Calculated properties

We ran DFT-LDA on GeSb4S7 (P21/m) and found that its calculated maximum gap around the Fermi energy is 0.792 eV and its calculated HOMO-LUMO energy gap ΔEHL is 0.792 eV. We ran HSE06 hybrid DFT on substitutional H on the O site (site 4 of 4) in BaPbZr2O6 (Cm, monoclinic) (1 out of 18) and found that its calculated maximum gap around the Fermi energy is 3.472 eV and its calculated HOMO-LUMO energy gap ΔEHL is 0.000 eV. When CaBi2SnO6 (R3, rhombohedral) is calculated with HSE06 hybrid DFT, the calculated maximum gap around the Fermi energy is 4.229 eV and the calculated HOMO-LUMO energy gap ΔEHL is 4.229 eV. When B8 magnesium telluride is calculated with WC, the calculated maximum gap around the Fermi energy is 0.876 eV and the calculated HOMO-LUMO energy gap ΔEHL is 0.876 eV. In experiments on MgTe (phase not stated), the band gap is 3.6 eV. We ran DFT (PBEsol) on a neutral vacancy on the Sb sublattice in Rb4Au2SbBi (Amm2, orthorhombic) (supercell size: 32 atoms) (remark: doubtful: the moment doesn't fit the electron count, so bands are partly filled on this k-mesh) and found that its calculated maximum gap around the Fermi energy is 0.599 eV and its calculated HOMO-LUMO energy gap ΔEHL is 0.000 eV. When substitutional Cl on the O site (next to 2 Y) in barium yttrium oxide (Cmcm, orthorhombic) (1 out of 16) is calculated with HSE06 hybrid DFT, the calculated maximum gap around the Fermi energy is 4.111 eV and the calculated HOMO-LUMO energy gap ΔEHL is 0.000 eV. We ran r²SCAN+rVV10 on substitutional I on the Se site (site 4 of 6) in ordered Sn0.5Ge0.5Se0.75Te0.25 (Pm, monoclinic) (1 out of 12) and found that its calculated maximum gap around the Fermi energy is 0.722 eV and its calculated HOMO-LUMO energy gap ΔEHL is 0.000 eV. When Ga2AsSb (Cm) is calculated with HSE06 hybrid DFT, the calculated maximum gap around the Fermi energy is 0.761 eV and the calculated HOMO-LUMO energy gap ΔEHL is 0.761 eV. As measured, GaAs0.5Sb0.5 (alloy, F-43m) has a band gap of 0.81 eV. When a neutral vacancy on the K sublattice in TlSe-type KInS2 (I4/mcm, tetragonal) (supercell size: 32 atoms) is calculated with HSE06 hybrid DFT, the calculated maximum gap around the Fermi energy is 3.291 eV and the calculated HOMO-LUMO energy gap ΔEHL is 0.000 eV. When Zn2CrAl3O8 (R-3m, rhombohedral) is calculated with DD-r²SCANH, the calculated maximum gap around the Fermi energy is 6.713 eV, the calculated HOMO-LUMO energy gap ΔEHL is 6.713 eV and the maximum atom-resolved spin moment is 2.633 Bohr magnetons. When P substituting for Te (site 3 of 6) in MgCd2Zn3Te6 (Pm) (1 in 12) is calculated with AK13, the calculated maximum gap around the Fermi energy is 2.238 eV and the calculated HOMO-LUMO energy gap ΔEHL is 0.000 eV. When Mo substituting for Cu in CuBC4N4 (P-43m) (1 in 4) is calculated with HSE06 hybrid DFT (remark: doubtful: the run may have ended in a false, metastable or unconverged electronic or spin state), the calculated maximum gap around the Fermi energy is 1.310 eV. When substitutional Ga on the Al site in HAlSO5 (C2/c, monoclinic) (1 out of 4) is calculated with DD-RSH-CAM, the calculated maximum gap around the Fermi energy is 10.53 eV and the calculated HOMO-LUMO energy gap ΔEHL is 10.53 eV. When a neutral vacancy on the Se sublattice (site 5 of 5) in a sheet of TiSn4Se10 (supercell size: 30 atoms) is calculated with HSE06 hybrid DFT, the calculated maximum gap around the Fermi energy is 0.283 eV and the calculated HOMO-LUMO energy gap ΔEHL is 0.000 eV. We ran HSE06 hybrid DFT on substitutional Cl on the Se site in ordered Mg0.25Cd0.75Se0.25Te0.75 (Amm2, orthorhombic) (1 out of 4) and found that its calculated maximum gap around the Fermi energy is 1.402 eV and its calculated HOMO-LUMO energy gap ΔEHL is 0.000 eV. When a neutral vacancy on the Ga sublattice (site 6 of 6) in Ga6Al2N5P3 (Pm, monoclinic) (supercell size: 32 atoms) is calculated with HSE06 hybrid DFT, the calculated maximum gap around the Fermi energy is 0.434 eV and the calculated HOMO-LUMO energy gap ΔEHL is 0.000 eV. When substitutional Nb on the Ti site (site 2 of 3) in ordered Hf0.25Ti0.75O2 (Cm, monoclinic) (1 out of 9) is calculated with r2SCAN meta-GGA, the calculated maximum gap around the Fermi energy is 2.815 eV and the calculated HOMO-LUMO energy gap ΔEHL is 0.000 eV. When a neutral vacancy on the Se sublattice (site 2 of 2) in Zn6S3Se2Te (P3m1, trigonal) (supercell size: 36 atoms) is calculated with r²SCAN+D3(BJ), the calculated maximum gap around the Fermi energy is 0.675 eV and the calculated HOMO-LUMO energy gap ΔEHL is 0.675 eV. When S substituting for As in Sr3AsSb (Pmmn) (1 in 6) is calculated with HSE06 hybrid DFT (remark: doubtful: a hybrid seldom loses a moment, so this one has probably kept a false state from its start), the calculated maximum gap around the Fermi energy is 1.293 eV, the calculated HOMO-LUMO energy gap ΔEHL is 0.000 eV, the total magnetic moment per cell is 0.000 Bohr magnetons and the maximum atom-resolved spin moment is 0.000 Bohr magnetons. We ran HSE06 hybrid DFT on substitutional Cl on the F site (4-fold site) in CsPb2F5 (I4/mmm, tetragonal) (1 out of 20) and found that its calculated maximum gap around the Fermi energy is 4.542 eV and its calculated HOMO-LUMO energy gap ΔEHL is 4.542 eV. When a neutral vacancy on the Pb sublattice (site 2 of 4) in ordered PbSnSe0.25Te1.75 (Cm, monoclinic) (supercell size: 48 atoms) is calculated with N12, the calculated maximum gap around the Fermi energy is 0.557 eV and the calculated HOMO-LUMO energy gap ΔEHL is 0.000 eV. We ran DD-PBE0 on substitutional Re on the Mg site in magnesium aluminium oxide (Cmcm, orthorhombic) (1 out of 6) (remark: doubtful) and found that its calculated maximum gap around the Fermi energy is 3.993 eV. We ran GW (G0W0@r²SCAN) on Ca5P3H (P63/mcm) and found that its calculated maximum gap around the Fermi energy is 1.884 eV and its calculated HOMO-LUMO energy gap ΔEHL is 1.884 eV. When substitutional Cd on the Al site (next to 4 As) in ordered Ga0.25Al0.75P0.25As0.75 (Amm2, orthorhombic) (1 out of 18) is calculated with HSE06 hybrid DFT, the calculated maximum gap around the Fermi energy is 1.778 eV and the calculated HOMO-LUMO energy gap ΔEHL is 0.000 eV. When Ge substituting for P (site 2 of 3) in GaAl5P6 (P31m) (1 in 18) is calculated with HSE06 hybrid DFT, the calculated maximum gap around the Fermi energy is 2.040 eV and the calculated HOMO-LUMO energy gap ΔEHL is 0.000 eV. We ran evGW0@r²SCAN on substitutional Nb on the Sn site in copper zinc tin sulphide (Pmn21, orthorhombic) (1 out of 4) and found that its calculated maximum gap around the Fermi energy is 0.603 eV. When ZrSnS3Se (Pmn21, orthorhombic) is calculated with HISS, the calculated maximum gap around the Fermi energy is 1.073 eV and the calculated HOMO-LUMO energy gap ΔEHL is 1.073 eV. We ran PBE0 on substitutional Pt on the Ni site (site 2 of 3) in Ba6Ni5O15 (R32, rhombohedral) (1 out of 5) and found that its calculated maximum gap around the Fermi energy is 2.957 eV, its calculated HOMO-LUMO energy gap ΔEHL is 2.957 eV, its total magnetic moment per cell is 2 Bohr magnetons and its maximum atom-resolved spin moment is 1.699 Bohr magnetons. When a neutral vacancy on the In sublattice (site 2 of 4) in In4Ga2PAs5 (P1, triclinic) (supercell size: 36 atoms) is calculated with r2SCAN meta-GGA, the calculated maximum gap around the Fermi energy is 0.345 eV and the calculated HOMO-LUMO energy gap ΔEHL is 0.000 eV. We ran DD-RSH-CAM on a neutral Li vacancy in LiSr3TaO6 (R-3c) (44-atom cell) (remark: doubtful: the cell, or its vacuum, may be too small for this result) and found that its calculated maximum gap around the Fermi energy is 5.957 eV. When substitutional O on the F site in potassium hexafluorophosphate (R-3, rhombohedral) (4.17% O-doped) is calculated with HSE06 hybrid DFT, the calculated maximum gap around the Fermi energy is 4.466 eV, the calculated HOMO-LUMO energy gap ΔEHL is 3.864 eV, the total magnetic moment per cell is 1 Bohr magnetons and the maximum atom-resolved spin moment is 0.756 Bohr magnetons. When substitutional Se on the Cl site (site 2 of 2) in rubidium chloride (R3m, rhombohedral) (1 out of 14) is calculated with HSE06 hybrid DFT, the calculated maximum gap around the Fermi energy is 2.663 eV, the calculated HOMO-LUMO energy gap ΔEHL is 1.756 eV and the total magnetic moment per cell is 1 Bohr magnetons. When undoped RbCl (NaCl structure, Fm-3m) is measured, the band gap is 8.35 eV.